We ran LAK on r²SCAN geometries on an O atom (bonded to 1 In and 2 Ga; 3.45 Å from the defect) at an O vacancy (charge 0; the missing O was bonded to 1 In and 2 Zn; nearest metals Zn at 1.6 Å, In at 1.8 Å, Zn at 2.1 Å, Zn at 3.8 Å and In at 4.0 Å) in low-density amorphous InGaZnO4 (5.24 g/cm³) (remark: such values missed their lab check; a learned potential made the glass) and found that its ¹⁷O quadrupole coupling C_Q (eQV_zz/h) is -5.03 MHz.